First-principles data

We ran DFT-HSE06 on Ca2InGaN2 (P4mm) and found that its computed energy gap is 0.0 eV. When the (010) facet of Sc$_{5}$GaN$_{6}$ (C2/m) (d$_{slab}$ = 14.1 Å) is calculated with DFT-PBEsol, the ionization energy is 3.5 eV. We ran DFT-PBEsol on MgCdZnSe$_{3}$ (P6$_{3}$mc) and found that its heat of formation is -0.8 eV/atom. When the (100) facet of Ca$_{4}$Sb$_{2}$N (I4/mmm) (d$_{slab}$ = 7.1 Å) is calculated with DFT (LDA) (remark: doubtful: it includes the strain energy of another functional's geometry), the surface energy per unit area is 0.9 J m-2. We ran DFT-HSE06 on a 2D form of palladium selenite (PdSeO$_{3}$) and found that its computed largest eigenvalue gap in the neighborhood of the Fermi level is 2.247 eV and its computed occupied-unoccupied gap is 2.247 eV. We ran SevenNet-l3i5 (machine-learned potential) on As substituting for In in wurtzite InN (P63mc) (1 in 24) and found that its substitution energy E$_{sub}$ is 1.0 eV. When a (100) film of Au6AgIn2 (about 9 Å thick, with Cd for the outermost In) is calculated with DFT-PBEsol, the workfunction is 4.5 eV. When germanium substituting for cobalt in Mn$_{2}$CoAl (F$\bar{4}$3m) (1 out of 8) is calculated with MS0 (remark: doubtful: it includes the strain energy of another functional's geometry), the substitution energy E$_{sub}$ is 1.0 eV.